PBEsol ΔSCF on r²SCAN+rVV10 geometries predicts that a C atom (bonded to 3 H and C; C-C 1.53 Å) of intact adsorbed AlEt3 on uncovered (111) face of iridium (surface coverage 0.98 nm⁻²) (remark: its lab check passed, but had no case like this; partly dissociated, with a bond stretched by over 18%) has a C 1s binding energy (referenced to the Fermi level, calibrated to one measured line) of 284.06 eV. HISS predicts that a Ge dangling bond back-bonded to three Ge atoms near the GeO2/Ge(001) interface (0.8 Å from interface 1 on the Ge side) (remark: one site in one model; shallow levels aren't counted) has a ground-state charge state in the p-type limit (EF at the Ge VBM) of 0.00 e and a charge state of lowest formation energy at the Ge conduction band minimum of -1 e. harmonic transition-state theory on rev-vdW-DF2 predicts that Mo(CO)4* → Mo(CO)3* + CO* on Mo(110) (remark: this method missed its lab check on barriers) has a decadic logarithm of the forward rate coefficient in s⁻¹ at 200 °C of 11.0, a decadic logarithm of the forward rate coefficient in s⁻¹ at 300 °C of 11.4, a decadic logarithm of the forward rate coefficient in s⁻¹ at 400 °C of 11.7 and a lg(k_rev/s⁻¹) at 300 °C, site-normalised, unit coverages of 8.3. PBEsol predicts that the polar o-phase of Hf0.5Zr0.5O2 (Pca2_1) with Si substituting 3.12% of the cations and 1.56% of the O sites left vacant without charge compensation (zero external stress, one special quasi-random Zr16Hf15SiO63 cell, domain-wall-free switching with interchange of the spacer and polar layers) (remark: the same calculation in r2SCAN+rVV10 missed its lab check; real films switch at far lower fields) has an ideal coercive field from the steepest point of the switching energy profile, forward of 15.6 MV/cm and an intrinsic coercive field from the maximum slope of the switching path, backward of 18.1 MV/cm.